Task: estimate the r2SCAN meta-GGA result for LuPaO4 [C2/m].
Answer: ΔHf -3.98 eV/atom

Q: What does r2SCAN meta-GGA give for the lithium platinum hydride Li₂PtH₄ [P4/mmm]?
A: The ΔHf is -0.49 eV/atom.

Task: estimate the r2SCAN meta-GGA result for LaPd₂Be₃ intermetallic [P6/mmm].
Answer: ΔHf -0.38 eV/atom

Q: What does r2SCAN meta-GGA give for the lanthanum yttrium gold germanide LaYAu₂Ge₂ [P6̄m2]?
A: The ΔHf is -0.94 eV/atom.